## amorphous SiO2 surface bearing 4.1 OH groups per nm², Mo(CO)6 adsorbed on a full inhibitor layer of CF3COOH (bound by CF3COOH + OH* → C2O2F3* + H2O; 3.4 per nm²), 1.45 nm² cell
transition-state theory on HSE06-D3(BJ)//r2SCAN+rVV10 results
remark: not checked against measurements; one patch of a glass that a learned potential made; the slab has a lower form; with estimated vibrations
Arrhenius activation energy of molecular desorption (250 °C): 0.40 eV
log10 of the rate constant of molecular desorption in s⁻¹ (150 °C): 11.6
log10 of the rate constant of molecular desorption in s⁻¹ (250 °C): 12.6

## a-Si3N4 with an areal density of 4.3 per nm² for NH2 and 4.3 per nm² for NH, tetrakis(tert-butoxo)hafnium adsorbed on a full inhibitor layer of acetic acid (bound by AcOH + NH2* → C2H3O2* + NH3; 4.3 per nm²), less one molecule per cell,, 1.16 nm² cell
transition-state theory on optB88-vdW//r2SCAN+rVV10 results
remark: not checked against measurements; crowded by its periodic images; one patch of a glass that a learned potential made; the slab has a lower form; with estimated vibrations
Arrhenius activation energy of molecular desorption (250 °C): 1.51 eV
log10 of the rate constant of molecular desorption in s⁻¹ (150 °C): 6.7
log10 of the rate constant of molecular desorption in s⁻¹ (250 °C): 10.1
log10 of the rate constant of molecular desorption in s⁻¹ (350 °C): 12.4